Calculated properties

Compound; Space group; Case; lab value; Method; Remark; Result
orthorhombic NaSi2N3; Cmc2_1; (110) face, t_film = 4.8 Å; -; DFT (PBEsol); -; surface energy per unit area 1.42 J/m^2
orthorhombic SiO2; C222_1; (110) face, t_film = 12.9 Å; SiO2 (amorphous): mean surface energy 0.259 J/m² (296 K, surface enthalpy, dried precipitated silica gel, heat of solution calorimetry); DFT (PBEsol); doubtful: it includes the strain energy of another functional's geometry; surface energy per unit area 1.75 J/m^2
Mg7ZnO8; P2/m; Li substituting for Mg (site 3 of 5), 7.14% Li; -; DFT (PBEsol); doubtful: the moment doesn't fit the electron count, so bands are partly filled on this k-mesh; "net magnetic moment of the simulation cell (spin only) 0.877 Bohr magnetons; largest atomic spin magnetic moment 0.111 Bohr magnetons"
NiCuAl2; P2/m; -; -; DFT (PBEsol); -; DOS within ~0.4 eV of E_F 0.370 states/eV per atom